SnPb2TeO4Br2 (Amm2) by B3PW91 (remark: doubtful: it includes the strain energy of another functional's geometry) -> enthalpy of mixing ΔH_mix from the Amm2 end members Pb3TeO4Br2 and Sn3TeO4Br2 -23.69 meV per atom